At the r2SCAN meta-GGA level, half-Heusler NaZnSb (space group F-43m) shows a hole mass (harmonic mean over directions) of 0.076 m_e.

According to r2SCAN meta-GGA, Cu₂ScAlSe₄ (space group I4̄2m) has a hole mass (harmonic mean over directions) of 1.029 m_e.

At the r2SCAN meta-GGA level, MgPb₂S₃ (space group Immm) (remark: doubtful) shows a hole mass (harmonic mean over directions) of 0.420 m_e.

According to MS-PBEl, Mg₂Zn₃O₅ (space group Imm2) has a hole mass (harmonic mean over directions) of 1.249 m_e.